DFT results

At the r²SCAN molecular dynamics level, the recoil ejection of TiO from the surface of O-substituted TiN(100) (8.4 O per nm² on N sites), initially bare (single trajectory, E_recoil = 10.32 eV, TiO with its bridging ligands kicked collectively along the outward normal, 2 Ti–N + 2 Ti–O + 4 O–Ti bonds to the surface, Ti depth 0.36 Å below the top atom, cell area 0.71 nm², 0 K) shows a rise of the TiO (at 110.12 fs) of 3.51 Å, a rise of the TiO (at 149.42 fs) of 4.02 Å and a rise of the TiO (at 197.08 fs) of 4.51 Å.